Cs2In2(Te4O10)(TeO3)2 (space group P-1) was studied in r²SCAN, where its hole effective mass m_h* at 11° from the b* axis equals 2.4 mₑ, its hole effective mass at 11° from the c axis equals 9.4 mₑ and its hole effective mass at 13° from the a* axis equals 12 mₑ.
Within r2SCAN+U, monoclinic Na2Ni2CoO6 (space group C2/m) is found to have a separation of the two highest valence bands in the VBM spin channel of 0.34 eV.
Within r²SCAN, tetragonal Ti2V2In (space group I4/mmm) is found to have a d ln μ/d ln V of the magnetic moment μ of 2.47 and an inverse volume compressibility of 109 GPa.
SrY5 (space group Cm) was studied in r²SCAN, where its DOS at the Fermi level equals 0.99 per eV per atom.
monoclinic Pb2PaMoO6 (space group C2/m) was studied in r2SCAN+U, where its Pb 6s PDOS per atom integrated over occupied states equals 1.8, its band center ε_6s − E_VBM of occupied Pb states equals -6.94 eV, its Pb 6p PDOS per atom integrated over occupied states equals 0.9, its band center ε_6p − E_VBM of occupied Pb states equals -4.24 eV, its Pa 6d PDOS per atom integrated over occupied states equals 1.7 and its band center ε_6d − E_VBM of occupied Pa states equals -4.93 eV.
monoclinic PuHfBr6 (space group C2/m) was studied in r2SCAN+rVV10 shifted to the HSE06 gap, where its electronic contribution to the dielectric constant equals 19.2, its real refractive index (589 nm) equals 1.95, its birefringence Δn at long wavelengths equals 4.785, its birefringence Δn at 589 nm equals 0.422, its threshold energy for direct absorption of 1 per micrometer equals 0.32 eV and its calculated optical absorption onset relative to E_g equals 0.00 eV.
CoPa6Cl15 (space group Im-3m) was studied in r2SCAN+U+rVV10, where its mean Bader effective charge Q_B of Co equals -2.17 e, its mean Bader effective charge Q_B of Pa equals 2.06 e and its mean Bader effective charge Q_B of Cl equals -0.68 e.
Within r²SCAN, monoclinic Rb4U5O16Cl2 (space group P21/c) is found to have a calculated minimum direct band gap with spin-orbit coupling of 1.38 eV.
Within r²SCAN, trigonal SrTaAsO6 (space group P312) is found to have a valence-band separation E_v1 − E_v2 of 0.00 eV.
Within GW (G0W0 from r2SCAN), tetragonal CuZn2GaS4 (space group I-42m) is found to have a quasiparticle residue at the top of the valence band of 0.72 and a spectral weight of the quasiparticle peak at the CBM of 0.80.
Within r²SCAN, hexagonal Sc3AuGa5 (space group P-62m) is found to have a Drude plasma energy ħΩ_p of 2.85 eV, a root mean square (RMS) electron velocity on the Fermi surface of 4.16 ×10⁵ m/s, a ρ·λ of 25.8 ×10⁻¹⁶ Ω m², a lowest Drude plasma frequency of 2.79 eV, a largest principal plasma frequency of 2.95 eV and a resistivity–mean free path product along the best axis of 22.9 ×10⁻¹⁶ Ω m².
Nb2WTe6 (space group C2/m) was studied in r2SCAN+rVV10, where its calculated E_g^SOC equals 0.00 eV.
Within r2SCAN+rVV10 shifted to the HSE06 gap, monoclinic K3LaCe2S6 (space group C2/m) is found to have a static refractive index n(0) of 2.00, an electronic contribution to the dielectric constant of 4.00, a real refractive index (589 nm) of 2.06, a birefringence Δn at long wavelengths of 0.103, a birefringence Δn at 589 nm of 0.120 and a V_d of 23.
Within HSE06, SrGe(PO4)2 (space group C2/c) is found to have a calculated smallest valence-to-conduction band separation at the same k-point of 6.71 eV and a calculated E_g^SOC of 6.50 eV.
Within r²SCAN, orthorhombic Y6Zn5Ga (space group Cmmm) is found to have a cell volume per atom of 22.7 Å3/atom.
Within r²SCAN, orthorhombic Co2NiPt (space group Pmm2) is found to have a spontaneous magnetization of 1.23 T and a spin polarization at the Fermi level of -72 %.
monoclinic VPS4 (space group C2/m) was studied in r2SCAN+rVV10 shifted to the HSE06 gap, where its static refractive index n(0) equals 3.87, its electronic contribution to the dielectric constant equals 15.0, its real refractive index (589 nm) equals 3.67, its birefringence Δn at long wavelengths equals 1.775, its birefringence Δn at 589 nm equals 2.082 and its threshold energy for direct absorption of 1 per micrometer equals 0.89 eV.
Within r²SCAN, tetragonal Sc4NiAl3 (space group P4/mmm) is found to have a reflectance at 450 nm of 50 %, a reflectance at 550 nm of 54 %, a reflectance at 633 nm of 56 % and a reflectance at 650 nm of 57 %.
tetragonal Ba3Zn2In (space group P4/mmm) was studied in r²SCAN, where its reflectance at 450 nm equals 66 %, its reflectance at 550 nm equals 61 %, its reflectance at 633 nm equals 60 % and its reflectance at 650 nm equals 60 %.
Within HSE06, monoclinic SrCeBr6 (space group C2/c) is found to have a calculated band gap of 2.57 eV.
Ra4AcIr3O12 (space group C2/m) was studied in r²SCAN, where its EFG tensor eigenvalue V_zz for Ac equals -20.5 ×10²¹ V/m² and its asymmetry parameter of the electric field gradient at Ac equals 0.25.
tetragonal CrCu5Ga2 (space group P4/mmm) was studied in r²SCAN, where its cell volume per atom equals 12.6 Å3/atom.
Within r2SCAN+rVV10, monoclinic K2GeTe4 (space group P21/c) is found to have a band center ε_5s − E_VBM of occupied Te states of -10.32 eV, a Te 5p PDOS per atom integrated over occupied states of 4.5 and a band center ε_5p − E_VBM of occupied Te states of -1.73 eV.
Mg2ZnBi2 (space group P3m1) was studied in r2SCAN+rVV10, where its incompressibility equals 44 GPa.